Simulation summary

Rb3Ge2Br7 (No. 14) by HSE => computed Eg 3.62 eV
In(SeO3)Cl (Pnma) by r2SCAN+rVV10 => shear modulus 28 GPa, elastic modulus 69 GPa
FeSeS(101) (No. 31), spin-paired calculation by r2SCAN+rVV10 => surface energy σ 1.11 J/m^2
monoclinic NaSbS2 (C2/c) by r²SCAN => net spin moment 0.00 μB/atom
Pb2HfSnO6 (R3) by HSE => computed Eg 3.98 eV
Al3SbTe3 (No. 25) by r2SCAN+rVV10 => net spin moment 0.00 μB/atom
Mg4NiO5 (No. 166) by r2SCAN+U => theoretical density 4.23 g/cc, energy relative to competing phases 10 meV atom⁻¹
CaMg2Rh (No. 62) by r²SCAN => width of the energy window where the principal components of Re ε differ in sign 0.00 eV, chroma C* 3, color coordinate L* 81, a* value -1, b* component in CIE L*a*b* color space 3, lowest principal plasma energy 3.50 eV